Simulation summary

r2SCAN+SOC gives neutral palladium on the indium site (PdIn) in Zr$_3$Pd$_2$In (space group P4/mmm) (calculated in a cell of 24 atoms) a density of states N(E) averaged over approximately E$_F$ ± 0.4 eV of 0.977 states/eV per atom.
HSE06+D3(BJ) gives Mo₂ReSe₆ (space group Cm) a calculated band gap E$_g$ of 0.0 eV.
HISS gives In$_3$Ga$_2$As$_3$Sb$_2$(100) surface (space group Imm2) (t$_{film}$ = 8.6 Å) a calculated lowest direct band-gap energy E$_{dir}$ of 1.442 eV.
HSE03 gives a neutral interstitial helium atom (He$_{i}$) in SrMg$_2$Zn$_9$ (space group C2/m) (calculated in a cell of 36 atoms) a density of states N(E) averaged over approximately E$_F$ ± 0.4 eV of 0.260 states/eV per atom.